Simulation summary

At the DFT-r2SCAN level, LaAu2Al4Si (P4/nmm) shows an ε_2 at 0.5 eV excluding the intraband (Drude) term of 49, an ε_2 at 0.75 eV excluding the intraband (Drude) term of 38, an ε_2 at 1 eV excluding the intraband (Drude) term of 29, an ε_2 at 1.25 eV excluding the intraband (Drude) term of 24, an ε_2 at 1.5 eV excluding the intraband (Drude) term of 18 and an ε_2 at 2 eV excluding the intraband (Drude) term of 19.